{"formula": "V_O near the SiO2/4H-SiC interface, polar (0001) and (000-1) faces", "case": "2.6 Å into the amorphous SiO2 from interface 2, the C face, (000-1), of 4H-SiC against SiO2, total charge 0, reaction: Si-Si + H2O → Si-OH + H-Si", "xc": "DFT (r2SCAN)", "remark": "one path at one site in one model; not checked against measurements", "final-state energy, EFS, with the bare neutral site and H2O in the gas phase as the energy zero [eV]": -2.10}